Calculated properties

We ran DFT-r2SCAN on FeCo2InN (space group P4/mmm) and found that its bulk elastic modulus is 203 GPa. We ran DFT-r2SCAN on Pd₃Zn₂ (space group #123) and found that its bulk elastic modulus is 164 GPa. When La₆AgAu (space group #139) is calculated with DFT-r2SCAN, the bulk elastic modulus is 38 GPa. We ran DFT-r2SCAN on Li₂PtH₆ (lithium hexahydridoplatinate(IV)) (space group #225) and found that its bulk elastic modulus is 33 GPa.